Computed values

hydroxylated α-cristobalite SiO$_2$(101) (single silanols, 4.9 OH/nm²), band of the O-H stretch of OH bonded to Hf and Si (one mode per cell) at the reacting site before the step O-HfCl(OH)2* + H2O → O-Hf(OH)3* + HCl (earlier: HfCl4 binds at O-H and loses Cl as HCl, then H2O replaces the grafted group's Cl with OH, releasing HCl (twice)), simulation cell of 1.6 nm² | rev-vdW-DF2 (remark: not checked against measurements) | I$_{IR}$ per cell (E ⊥ surface): 11 km/mol
o-hafnium oxide in Pca2$_1$, hydrogen interstitial next to a lanthanum-on-hafnium substitution, charge +1, spin 1/2, about C1 symmetry, nucleus: O with 3 Hf at 2.03 to 2.15 Å, 4.54 Å from the atom with the most spin | DD-PBE0 on HSE06 geometries (remark: a lower, rearranged state exists; the electron may be partly the host's own) | ¹⁷O A$_{iso}$: -3.03 MHz | axial component of the ¹⁷O hyperfine tensor, (A∥ − A$_{iso}$)/2: -3.91 MHz | oxygen-17 quadrupole coupling constant (QCC): 1.48 MHz | Voronoi atomic spin population ρ: 0.022 electrons